We ran DFT (PBEsol) on SnSi2GeO8 in Pmmm and found that its mean distance from Ge to its 6 nearest neighbours is 1.882 Å.